{"formula": "tetragonal PdFeSb", "sg": "P4/nmm, No. 129", "case": "+−+− spin arrangement", "xc": "PBEsol", "net magnetization [μB/atom]": 0.00}
{"formula": "orthorhombic MnCaO2", "sg": "Pmmn, No. 59", "case": "P = 2 GPa", "xc": "PBEsol", "net magnetization [μB/atom]": 1.25}
{"formula": "tetragonal PdPt2Fe3", "sg": "P4/mmm, No. 123", "case": "120° spin spiral", "xc": "r2SCAN", "net magnetization [μB/atom]": 0.00}
{"formula": "RbCoBiCl6", "sg": "P312", "case": "spins ferromagnetic", "xc": "SCAN", "net magnetization [μB/atom]": 0.33}